DFT results

AlClI3* → AlClI2* + I*, Al/Cu-terminated θ-CuAl2(101); rev-vdW-DF2 (remark: this method puts whole depositions too far uphill); reaction energy (each species adsorbed separately): -0.83 eV
the reaction Zr(Cp)* → Zr* + (Cp)* on Al-terminated D023-ZrAl3(110); RPBE//rev-vdW-DF2 (remark: this method puts whole depositions too far uphill); reaction energy (each species adsorbed separately): 2.03 eV